Calculated properties

According to r²SCAN molecular dynamics, a recoiling O atom in IGZO (layered, Ga/Zn-ordered structure, axes b < a < c, bonded to 1 Ga and 3 In, 182-atom cell at 0 K, kicked about 3° off [100], 62° from pointing at a bonded neighbour, on a line that passes 0.9 Å from the In atom 3.9 Å ahead, one trajectory after a recoil of 14.3 eV) (remark: may be off, as a trajectory didn't conserve energy well) has a time of maximum E_pot of 125.8 fs, a PKA displacement at the potential energy maximum of 3.79 Å, a shortest Ga-Ga interatomic distance in the supercell during the trajectory of 2.96 Å, a closest approach between any gallium atom and any indium atom in the cell of 3.25 Å, a closest approach between any gallium atom and any oxygen atom in the cell of 1.69 Å and a closest approach between any gallium atom and any zinc atom in the cell of 2.87 Å.